Simulation summary

Calculations on oxygen vacancy occupied by one hydrogen atom in amorphous InGaZnO4 (quench rate 3 K/ps) (charge state 0, H bonded to In (1.77 Å), closest O 2.44 Å away from H) with DFT-r2SCAN (remark: a learned potential made the glass) yield a q_Bader(H) of -0.40 e.